DFT results

We ran HSE06-D3(BJ)//r2SCAN+rVV10 on H2 adsorbed on amorphous HfO2 with 6.7 OH per nm², carrying the product of O-H* + RuCp2 → O-Ru(C5H5)* + CpH (1.19 nm² of surface per supercell) (remark: not checked against measurements; one patch of a glass that a learned potential made; the reference surface relaxed to a lower form) and found that its E_ads of the molecule (negative = bound) is -0.27 eV.
When (benzene)(1,3-cyclohexadiene)ruthenium adsorbed on a full inhibitor layer of acetylacetone (enol) (bound by Hacac → C5H7O2* + ½ H2; 2.5 per nm²) on bare Ru(0001) slab (1.57 nm² of surface per supercell) is calculated with rev-vdW-DF2//r2SCAN+rVV10 (remark: not checked against measurements), the E_ads of the molecule (negative = bound) is -0.76 eV.
When (benzene)(1,3-cyclohexadiene)ruthenium adsorbed on a full inhibitor layer of bis(dimethylamino)dimethylsilane (bound by SiMe2(NMe2)2 → SiC4H12N* + C2H6N*; 1.1 per nm²), less one molecule per cell, on bare TiN(100) (1.78 nm² cell) is calculated with r2SCAN+rVV10 (remark: not checked against measurements), the E_ads of the molecule (negative = bound) is -0.97 eV.
We ran rev-vdW-DF2//r2SCAN+rVV10 on H2O adsorbed on a full inhibitor layer of acetic acid (bound by AcOH + OH* → C2H3O2* + H2O; 3.4 per nm²) on amorphous WO3, OH coverage 4.1 nm⁻² (native WOx model) (1.46 nm² of surface per supercell) (remark: r2SCAN+rVV10 missed its lab check on layers' densities and losses; one patch of a glass that a learned potential made) and found that its E_ads of the molecule (negative = bound) is -0.84 eV.
We ran optB88-vdW//r2SCAN+rVV10 on bis(cyclopentadienyl)dihydridomolybdenum adsorbed on a full inhibitor layer of aniline (bound by aniline + OH* → C6H6N* + H2O; 4.5 per nm²) on amorphous Al2O3 with 7.2 OH per nm² (1.11 nm² cell) (remark: not checked against measurements; one patch of a glass that a learned potential made; the slab has a lower form) and found that its E_ads of the molecule (negative = bound) is -0.64 eV.
When Mo(CO)6 adsorbed on a full inhibitor layer of pivalic acid (bound by tBuCOOH → C5H9O* + O* + ½ H2; 2.6 per nm²), less one molecule per cell, on bare Mo(110) slab (1.54 nm² of surface per supercell) is calculated with r2SCAN+rVV10 (remark: not checked against measurements), the E_ads of the molecule (negative = bound) is -0.84 eV.
When MoCl5 adsorbed on a full inhibitor layer of HCOOH (bound by HCOOH + NH2* → CHO2* + NH3; 4.3 per nm²), less one molecule per cell, on amorphous Si3N4 with 4.3 NH2 and 4.3 NH per 100 Å² of surface (1.16 nm² of surface per supercell) is calculated with optB88-vdW//r2SCAN+rVV10 (remark: not checked against measurements; one patch of a glass that a learned potential made; the slab has a lower form), the E_ads of the molecule (negative = bound) is -1.34 eV.
When acetylacetone (enol) adsorbed on amorphous TiO2 with 4.1 OH per nm² (1.46 nm² cell) is calculated with r2SCAN+rVV10 (remark: not checked against measurements; one patch of a glass that a learned potential made), the E_ads of the molecule (negative = bound) is -1.24 eV.